Calculations on ilmenite-type ZnSnO3 (space group R-3) (at 10 GPa) with vdW-DF2 yield a hole mass (harmonic mean over directions) of 2.801 m_e.

With r2SCAN meta-GGA, we obtain for monoclinic Mg<sub>2</sub>Cd<sub>5</sub>STe<sub>6</sub> (space group Cm, monoclinic) ([010] axis strained uniaxially by -2%) a hole mass (harmonic mean over directions) of 0.433 m_e, an energy relative to the unstrained cell of 1.854 meV/atom and a uniaxial stress, positive in tension of -0.842 GPa.

With TASK, we obtain for tetragonal Ag<sub>2</sub>Bi<sub>2</sub>O<sub>2</sub>SSe (space group P4mm, tetragonal) a hole mass (harmonic mean over directions) of 0.524 m_e.

With GGA-PBEsol, we obtain for 3C-SiC a hole mass (harmonic mean over directions) of 0.492 m_e. In experiments on it, the hole mass is 0.45 m_e (3C).